DFT results

Task: estimate the TM result for the (001) surface of Rb2GeBr2I2 (I4/mmm) (9.1 Å film).
Answer: theoretical smallest direct gap 1.315 eV

Task: estimate the HSE result for BaMg3(0001) (P63/mmc) (5.4 Å film) (remark: doubtful).
Answer: theoretical smallest direct gap 0.317 eV

Task: estimate the SCAN result for MgSb2Sn (I-42d).
Answer: theoretical smallest direct gap 0.482 eV

Q: What does HSE give for AsCdSbSn(010) (Cc) (4.5 Å film)?
A: The theoretical smallest direct gap is 1.470 eV.